Calculated properties

r2SCAN+D3(BJ) gives Hg at the In position in β-indium monoselenide (site fraction 1/16) (remark: doubtful: the moment doesn't fit the electron count, so bands are partly filled on this k-mesh) a net spin moment of the cell of 0.556 μB and a largest spin moment on one atom of 0.040 μB. r2SCAN+D3(BJ) gives a neutral vacant Sr site (9-fold site) in AsSr₂ (I4/mmm, no. 139) (supercell of 30 atoms) (remark: doubtful: the moment doesn't fit the electron count, so bands are partly filled on this k-mesh) a net spin moment of the cell of 1.111 μB and a largest spin moment on one atom of 0.047 μB. PBEsol predicts that F at the O position (site 2 of 3) in BaCl₂O₆ (Fdd2, no. 43) (site fraction 1/24) has a net spin moment of the cell of 1 μB and a largest spin moment on one atom of 0.217 μB. EV93 predicts that Zr at the In position in chalcopyrite AIS (doped with 12.5% zirconium) has a net spin moment of the cell of 0.910 μB and a largest spin moment on one atom of 0.480 μB. PBEsol+SOC predicts that O substituting for N (site 2 of 3) in Zn3MoN4 (Pmn21) (1 in 16) has a net spin moment of the cell of 0.922 μB, a largest spin moment on one atom of 0.468 μB and a largest orbital moment on one atom, in size of 0.036 μB. PBEsol predicts that a neutral Ti-on-Au antisite (13-fold site) in Ti4MnAu3 (P4/mmm) (32-atom cell) (remark: doubtful) has a net spin moment of the cell of 2.013 μB. r2SCAN+rVV10 predicts that Te at the As position in As₂CaMn₂ (P3̄m1, no. 164) (site fraction 1/12) (remark: doubtful) has a net spin moment of the cell of 0.253 μB and a largest spin moment on one atom of 4.228 μB. r2SCAN+D4 predicts that Br at the Cl position in Cl₂Cu₂O₅Te₂ (P4̄, no. 81) (site fraction 1/8) (remark: not the ground state) has a net spin moment of the cell of 8 μB and a largest spin moment on one atom of 0.659 μB. r2SCAN+D3(BJ)-ATM predicts that Sb substituting for Mg in Li2CaMgCl6 (R3) (1 in 4) has a net spin moment of the cell of 1 μB and a largest spin moment on one atom of 0.423 μB. TM predicts that Ti substituting for Sc in Sc2Mn2O7 (Fd-3m) (1 in 8) (remark: doubtful: the moment doesn't fit the electron count, so bands are partly filled on this k-mesh) has a net spin moment of the cell of 23.22 μB and a largest spin moment on one atom of 2.734 μB. SOGGA gives a neutral vacant Ge site in GeMgO₆Y₂ (R3̄, no. 148) (supercell of 40 atoms) a net spin moment of the cell of 4 μB and a largest spin moment on one atom of 0.375 μB. r2SCAN predicts that Li at the Ta position in KTaO₃ (potassium tantalum oxide) (Pm3̄m, no. 221) (site fraction 1/8) has a net spin moment of the cell of 4 μB and a largest spin moment on one atom of 0.450 μB.